Computed values

| formula | system | theory | remark | result |
|---|---|---|---|---|
| unsupported 5-cation-layer (111) slab cleaved from ferroelectric o-Hf0.5Zr0.5O2 (Pca21) | polar axis c, Hf and Zr in alternate planes, with 1 × (OH⁻ added on the positive face and H⁺ added on the negative face) per 45 Å² cell | LDA on r²SCAN+rVV10 geometries | not checked against measurements | specific surface energy (mean of both faces, relative to the crystal and free H2O at 0 K) 1.13 J/m^2; relative energy (references: bulk monoclinic P21/c and free H2O, 0 K) 364.6 meV per cation; total energy of the corresponding bulk phase relative to the bulk m-phase (P21/c) 43.3 meV per cation; E_ads per charge pair put on the faces of the bare film by taking up H2O (negative if favourable) -2.585 eV |
| slab model of the monoclinic HfO2 (011) surface (P21/c, free-standing, 12 cation layers) | bare | r²SCAN+rVV10 | not checked against measurements | specific surface energy (mean of both faces) 1.99 J/m^2; excess energy over the monoclinic bulk crystal (space group P21/c) 384.8 meV per cation; absolute difference in E_vac between the top and bottom surfaces 0.00 eV |
| a free-standing (100) film of 8 cation layers cut from tetragonal (P42/nmc) ZrO2 | indexed on a 3.6 × 3.6 × 5.2 Å cell, with 3 × (O added as a peroxide) on each face per 37 Å² cell | r²SCAN+rVV10 | not checked against measurements; it may have no barrier to the lower form; only metastable | specific surface energy (mean of both faces, relative to the crystal and free O2 at 0 K) 2.33 J/m^2; relative energy (references: bulk monoclinic P21/c and free O2, 0 K) 739.5 meV per cation; relative energy (vs. this slab's lowest-energy structure found) 35 meV per cation; absolute difference in E_vac between the top and bottom surfaces 0.00 eV |